Crystal, Space group, Case, Method, Result
InAl3Sb4 (indium aluminum antimonide), #115, "Te substitutional on Sb (next to 4 Al), 1 in 16", r2SCAN+rVV10, calculated widest gap near the Fermi level 1.115 eV; calculated gap between filled and empty levels 0.000 eV
Ir2Ti2SiGe, #31, -, SevenNet-l3i5 (machine-learned potential), energy of formation -0.88 eV per atom
AlCu2TeSe2, #8, "N substitutional on Te, 1 in 6", MACE-MPA-0 (machine-learned potential), substitution energy 1.04 eV
CaLaSe2, I41/amd, "(001) surface, 14.8 Å film", DFT-PBEsol, calculated band gap 0.00 eV
Ti3TaCoAl5 intermetallic, #99, "neutral Al-on-Ti antisite (site 2 of 3), 40-atom cell", r2SCAN+SOC, density of states within about 0.4 eV of the Fermi level 0.613 states/eV per atom
In3Ga2PAs4, Cm, -, SevenNet-l3i5 (machine-learned potential), elastic Debye temperature 260.4 K
FeCoNi2, P-3m1, "neutral Fe vacancy, 36-atom cell", DFT-r2SCAN, density of states within about 0.4 eV of the Fermi level 0.954 states/eV per atom; spin polarisation near the Fermi level -68.81 %; net spin moment of the cell 52.52 μB; largest spin moment on one atom 2.953 μB
Hf2GaC (hafnium gallium carbide), #166, -, rev-vdW-DF2, density of states within about 0.2 eV of the Fermi level 0.276 states/eV per atom; mean Fermi velocity 6.466 10⁵ m/s
TiNb3S6 (titanium niobium sulfide), #182, "Mn substitutional on Ti, 1 in 4", PBEsol+DMFT, largest lasting moment of a d shell in the paramagnet 4.138 μB; largest instantaneous moment of a d shell 4.218 μB
Ti2CO, #141, "Si substitutional on C, 1 in 8", DFT-r2SCAN, lattice constant a 4.326 Å; lattice constant c 8.893 Å; mean distance from the doped site to its 6 nearest neighbours 2.320 Å; change in volume per atom 4.416 %
Zr2N2O, #139, "(100) face, 10.0 Å film", DFT-HSE06, mean distance to the nearest neighbour 2.013 Å; distance between the film's outermost nuclei 7.964 Å; shortest distance between two atoms 1.950 Å
Y2CrFe intermetallic, #160, "Ni substitutional on Cr, 1 in 7", HSEsol, density of states within about 0.4 eV of the Fermi level 0.623 states/eV per atom
Mn2ZrGe2 (manganese zirconium germanide), -, "(100) slab, about 8 Å thick (on the ordered crystal's own axes), with Fe for the outermost Mn", DFT-PBEsol, net moment 0.66 μB per atom
NbMoAlC, P63mc, "Cr substituting for Mo, 1 in 8", r2SCAN+rVV10, density of states within about 0.4 eV of the Fermi level 0.448 states/eV per atom
Ni2AuGa intermetallic, #51, -, DFT-PBEsol, energy of formation -0.24 eV per atom
Sr4IrPd intermetallic, #15, "(001) face, 12.8 Å film", PET-MAD-S 1.6 (machine-learned potential), surface energy 0.44 J/m²